First-principles data

* Ag2 F8 Sr1 (space group I422, no. 97): r2SCAN hole mass (in the ab plane) 2.9 m_e, hole mass (along c) 13 m_e
* F5 Rb1 Rh1 (space group Imma, no. 74): r2SCAN distance to the next valence band of its spin 0.06 eV
* Au2 La5 Sn1 (space group I4/mcm, no. 140): r2SCAN states at the Fermi level 0.85 per eV per atom
* Co5 Si1 (space group Cmmm, no. 65): r2SCAN elastic constant (C44) 57.3 GPa, elastic constant (C55) 158 GPa, elastic constant (C66) 156 GPa
* Ca1 O5 Ti2 (space group Cmcm, no. 63): r2SCAN gap slope with pressure 20.7 meV/GPa, computed gap slope with log volume -3.02 eV, computed least direct gap slope with log volume -0.26 eV, hydrostatic bulk modulus 146 GPa
* Ba3 Na1 O6 Pa1 (space group R-3c, no. 167): r2SCAN quadrupole coupling size (O) 1.21 MHz, highest NQR line (O) 0.360 MHz
* Dy1 Pd2 Sn1 (space group Fm-3m, no. 225): r2SCAN (remark: 4f levels left out) computed band gap with spin-orbit coupling 0.00 eV
* Ga1 Ge1 Ti6 (space group P-6m2, no. 187): r2SCAN volume 16.0 Å³/atom
* Ir1 La4 Rh1 Se2 (space group P2/m, no. 10): r2SCAN+rVV10 field gradient Vzz (Rh) -3.62 ×10²¹ V/m², field gradient's asymmetry (Rh) 0.03
* La2MnNiGe4 (space group Amm2): r2SCAN elastic constant (C11) 133 GPa, elastic constant (C12) 46.0 GPa, elastic constant (C13) 74.9 GPa, elastic constant (C22) 125 GPa, elastic constant (C23) 69.2 GPa, elastic constant (C33) 136 GPa
* SrRhAuGa2 (space group P4/nmm): r2SCAN wavelength (dip in reflectance) 740 nm, reflectance (dip in reflectance) 59 %
* Ge2 O3 Rb2 (space group I2_13, no. 199): r2SCAN with spin–orbit coupling r2SCAN gap with the coupling 2.02 eV
* Hf1 N6 Ta3 (space group P2_1/m, no. 11): r2SCAN shear modulus 150 GPa, Young's modulus 386 GPa, Poisson ratio 0.29, density 12.3 g/cm³, hydrostatic bulk modulus 299 GPa, universal anisotropy index 0.24
* MoO3 (space group Pm-3m): r2SCAN field gradient Vzz (Mo) 0.00 ×10²¹ V/m², field gradient Vzz (O) 2.61 ×10²¹ V/m², field gradient's asymmetry (O) 0.00, quadrupole coupling size (O) 1.62 MHz, highest NQR line (O) 0.485 MHz
* Cr4 Ga17 Pt1 (space group F-43m, no. 216): r2SCAN nearest neighbours (Ga–Ga) 2.40 Å, nearest neighbours (Pt–Ga) 2.44 Å, nearest neighbours (Cr–Ga) 2.51 Å
* Ba1 Ge2 Mg2 (space group P4/nmm, no. 129): r2SCAN plasma frequency 4.36 eV, rms Fermi velocity 8.97 ×10⁵ m/s, resistivity times mean free path 26.8 ×10⁻¹⁶ Ω m², lowest plasma frequency 0.61 eV, highest plasma frequency 5.32 eV, resistivity times mean free path along best axis 18.1 ×10⁻¹⁶ Ω m²
* Cd2 O6 Sc1 Ta1 (space group P2_1/c, no. 14): r2SCAN mean Bader charge (Cd) 1.34 e, mean Bader charge (Sc) 2.13 e, mean Bader charge (Ta) 3.03 e, mean Bader charge (O) -1.31 e
* Bi1 S1 Se1 Tl1 (space group R3m, no. 160): r2SCAN+rVV10 electrons per atom (filled shells, Se 4p) 4.5, band centre from the valence band top (filled shells, Se 4p) -2.55 eV, electrons per atom (filled shells, S 3p) 4.7, band centre from the valence band top (filled shells, S 3p) -2.76 eV
* Co3Ir (space group P63/mmc): r2SCAN states at the Fermi level per eV per atom of its element (Co 3d) 0.75, states at the Fermi level per eV per atom of its element (Ir 5d) 0.40
* Ir2 La4 Zn1 (space group Cm, no. 8): r2SCAN elastic constant (C11) 57.1 GPa, elastic constant (C12) 44.7 GPa, elastic constant (C13) 33.3 GPa, elastic constant (C22) 76.6 GPa, elastic constant (C23) 42.9 GPa, elastic constant (C33) 71.7 GPa
* Ca1 Ru2 (space group Cmcm, no. 63): r2SCAN field gradient Vzz (Ca) 0.55 ×10²¹ V/m², field gradient's asymmetry (Ca) 0.12, quadrupole coupling size (Ca) 0.539 MHz, highest NQR line (Ca) 0.115 MHz
* Ga1 Ge1 Pt1 Sc1 (space group Amm2, no. 38): r2SCAN mean Bader charge (Sc) 1.59 e, mean Bader charge (Pt) -1.52 e, mean Bader charge (Ga) 0.17 e, mean Bader charge (Ge) -0.24 e
* Ba4 La1 O15 Ti5 (space group C2/m, no. 12): HSE06 computed band gap 0.00 eV
* RbBiP2S6 (space group P21): r2SCAN+rVV10 quadrupole coupling size (Bi) 105 MHz, highest NQR line (Bi) 16.2 MHz